Calculations on Ca₂Pd₂Zn₃ in C2/m with r2SCAN yield an absorption cross section per particle volume (C_abs/V) for a small sphere immersed in water, 400 to 700 nm of 32 μm²/μm³ and an absorption cross section per particle volume (C_abs/V) for a small sphere immersed in water, 700 to 1350 nm of 4.3 μm²/μm³.
Calculations on Ca₂ZnGe₂ in C2/m with r2SCAN yield an absorption cross section per particle volume (C_abs/V) for a small sphere immersed in water, 400 to 700 nm of 9.0 μm²/μm³ and an absorption cross section per particle volume (C_abs/V) for a small sphere immersed in water, 700 to 1350 nm of 3.4 μm²/μm³.
With r2SCAN, we obtain for BaSr2Mg2In2 in R-3m an absorption cross section per particle volume (C_abs/V) for a small sphere immersed in water, 400 to 700 nm of 20 μm²/μm³ and an absorption cross section per particle volume (C_abs/V) for a small sphere immersed in water, 700 to 1350 nm of 5.1 μm²/μm³.
With r2SCAN, we obtain for Sc₄MgRh₃ in P4/mmm an absorption cross section per particle volume (C_abs/V) for a small sphere immersed in water, 400 to 700 nm of 18 μm²/μm³ and an absorption cross section per particle volume (C_abs/V) for a small sphere immersed in water, 700 to 1350 nm of 7.9 μm²/μm³.